Computed values

We ran r2SCAN+D3(BJ) on C$_{30}$H$_{16}$N$_9$ (space group P-1, no. 2) (pressure: 1 GPa) and found that its d$_{max}$ from N to its first coordination shell is 1.472 angstrom and its volume change is -6.946 %.

We ran HSE06 on Th4N2Bi2SO (space group C222) and found that its d$_{max}$ from N to its first coordination shell is 2.462 angstrom.

We ran r2SCAN+D3(BJ) on C$_{14}$H$_{14}$N$_4$O$_4$ (space group P-1, no. 2) ((001)-plane biaxial strain: -1.5%) and found that its d$_{max}$ from N to its first coordination shell is 1.415 angstrom and its ε$_{zz}$ (z normal to the (001) plane) is 2.112 %.

We ran HSE06+D3 on PN$_2$Cl$_5$ (space group P1, no. 1) and found that its d$_{max}$ from N to its first coordination shell is 1.102 angstrom.

When C6H12AgN2O8 (space group P-1) (+1.2% (001) biaxial strain) is calculated with r2SCAN+D3(BJ), the d$_{max}$ from N to its first coordination shell is 1.350 angstrom and the ε$_{zz}$ (z normal to the (001) plane) is -1.387 %.

We ran PBEsol on ordered Ta$_{0.5}$Nb$_{0.5}$N (space group Imm2, no. 44) ((001)-plane biaxial strain: -1%) and found that its d$_{max}$ from N to its first coordination shell is 2.257 angstrom and its ε$_{zz}$ (z normal to the (001) plane) is 0.479 %.

We ran HSE06 on BiMoN$_3$ (space group Ama2, no. 40) (+2% [100] uniaxial strain) and found that its d$_{max}$ from N to its first coordination shell is 2.072 angstrom and its average strain perpendicular to the loading direction is -0.866 %.

We ran r2SCAN+D3(BJ) on C$_6$Al$_2$Cl$_{10}$N$_2$S$_4$ (space group P-1, no. 2) (pressure: 1 GPa) and found that its d$_{max}$ from N to its first coordination shell is 1.339 angstrom and its volume change is -6.218 %.

We ran r2SCAN+D3(BJ) on C6H5FN2 (space group P-1) (at 4.5 GPa) and found that its d$_{max}$ from N to its first coordination shell is 1.387 angstrom and its volume change is -17.84 %.

We ran r²SCAN on Hf4N3 (space group C2/m) (-1% biaxial strain in the (001) plane) and found that its d$_{max}$ from N to its first coordination shell is 2.280 angstrom and its ε$_{zz}$ (z normal to the (001) plane) is 0.805 %.

We ran r2SCAN+D3(BJ) on C5H5Br2N (space group Pca21) (at 4.5 GPa) and found that its d$_{max}$ from N to its first coordination shell is 1.059 angstrom and its volume change is -17.28 %.

When Al$_3$N$_2$As (space group Cmc2$_1$, no. 36) ((001)-plane biaxial strain: +2.25%) is calculated with HSE06, the d$_{max}$ from N to its first coordination shell is 1.994 angstrom and the ε$_{zz}$ (z normal to the (001) plane) is -1.367 %.

We ran HSE06+D3 on C14H14Cl2HgN2O (space group P-1) (at 3 GPa) and found that its d$_{max}$ from N to its first coordination shell is 1.394 angstrom and its volume change is -15.03 %.

When C$_9$H$_5$N (space group P-1, no. 2) is calculated with r2SCAN+D3(BJ), the d$_{max}$ from N to its first coordination shell is 1.337 angstrom.

When C$_6$H$_{22}$Br$_4$N$_2$Sn (space group P-1, no. 2) is calculated with r2SCAN+D3(BJ), the d$_{max}$ from N to its first coordination shell is 1.036 angstrom.

We ran r2SCAN+D3(BJ) on C$_6$H$_4$ClNO (space group P2$_1$, no. 4) ((100)-plane biaxial strain: +1%) and found that its d$_{max}$ from N to its first coordination shell is 1.220 angstrom and its ε$_{zz}$ (z normal to the (100) plane) is -0.572 %.